First-principles data

r2SCAN gives a Ti1 W1(011) slab (P2_1/m) (outermost layer Ti, subsurface W) a surface energy of 2.83 J/m².